Computed values

Q: What does r2SCAN-D4//ωB97X-D3(BJ) give for dissociative electron attachment to gas-phase HfFCl yielding HfCl⁻ + F (remark: not checked against measurements)?
A: The thermochemical threshold at 0 K is 6.39 eV.

Task: estimate the CCSD(T)//PBE0-D3(BJ) result for the gas-phase reaction Si(SiMe3)Cl3 → SiCl3 + SiMe3.
Answer: bond dissociation enthalpy, ΔH_298 347.8 kJ/mol

Task: estimate the rev-vdW-DF2//r2SCAN+rVV10 result for the reaction [C5H7O2]* + RuCpEt(CO)2 → [C5H7O2]Ru(C5H5)Et(CO)* + CO (RuCpEt(CO)2 = dicarbonyl(cyclopentadienyl)(ethyl)ruthenium) at a full inhibitor layer of acetylacetone (enol) (bound by Hacac + NH2* → C5H7O2* + NH3; 3.4 per nm²), less one molecule per cell, on non-crystalline Si3N4 with 4.3 surface NH2 and 4.3 surface NH per square nanometer (1.16 nm² cell) (remark: not checked against measurements; an unconfirmed saddle; its edge-sharing tetrahedra may be unusually reactive; one patch of a glass that a learned potential made; the slab has a lower form).
Answer: transition-state energy relative to the separated reactants 1.58 eV and ETS − EIS, with the adsorbed state as initial state (IS) 2.36 eV

Q: What does r2SCAN+rVV10 give for t-phase Hf0.5Zr0.5O2 (P42/nmc) with 6.25% Ga (cation-site basis) and 1.56% compensating O vacancies (O-site basis) (clamped to the polar phase's (001) plane at -2% biaxial strain, in its own lowest orientation, one quasi-random Hf15Zr15Ga2O63 cell) (remark: this method missed its lab check; the tetragonal cell is distorted, and is tetragonal only on average)?
A: The total energy relative to the ferroelectric orthorhombic (Pca2_1) film is 4.8 meV per formula unit.

Task: estimate the PBE0-D3(BJ)/SMD//B3LYP-D4 result for the aqueous cleavage of the Sn-O bond of Sn(CH3)(OH)2-OSn(OH)2CH3 (a cluster model of a tin-oxo resist) by acetic acid (3 further explicit waters, etchant at 1 mol/L, an alternative to the lowest path found, a path on which the metal first binds the new group) (remark: this method missed its lab check; rough, as a constrained structure stands in for a saddle; the metal has fewer neighbors than in many solids, so may react far more easily than its film; the metal may hold too few waters; ωB97M-V's barriers on metals are below measured ones; forms with a further bridge, which can be much lower, were left out).
Answer: ΔG‡ at 25 °C (maximum rise in G from the reactants or any prior minimum) 28.9 kJ/mol

Task: estimate the scalar-relativistic r2SCAN result for an isolated pair of neutral He and Te atoms (lowest electronic state found, spin-unrestricted).
Answer: total spin squared ⟨S²⟩ at an interatomic distance of 0.1 Å 0.00, total spin squared ⟨S²⟩ at an interatomic distance of 0.125 Å 0.00, total spin squared ⟨S²⟩ at an interatomic distance of 0.15 Å 0.00, total spin squared ⟨S²⟩ at an interatomic distance of 0.2 Å 0.00, total spin squared ⟨S²⟩ at an interatomic distance of 0.25 Å 0.00 and total spin squared ⟨S²⟩ at an interatomic distance of 0.3 Å 0.00

Q: What does r2SCAN+rVV10//rev-vdW-DF2 give for solid Al(C5H7O3)3 (C5H7O3 has SMILES COC(=O)C=C(C)[O-]) (molecular crystal, space group P-1, 2 formula units per primitive cell) (remark: the same calculation in rev-vdW-DF2 missed its lab check on differences between like compounds)?
A: The energy of sublimation in the static-lattice approximation is 150.4 kJ/mol and the ΔH_subl at T = 298 K is 145.4 kJ/mol.

Task: estimate the LAK on r2SCAN geometries result for diamond-structure Ge (Fd-3m) in which As replaces 0.781% of the atoms (N_As = 3.4×10²⁰ cm⁻³) (periodic array of neutral dopants, at the undoped r2SCAN lattice, no spin-orbit coupling, conduction band edge taken at L) (remark: the same calculation in HSE06 missed its lab check).
Answer: rigid-band blue shift of the absorption edge of the undoped host at the same electron density 0.260 eV, rigid-band conductivity effective mass of the pure host at the same free-electron density 0.158 m0 and bare plasma frequency ωp of the pristine host under rigid-band n-type doping to the same carrier density 1.72 eV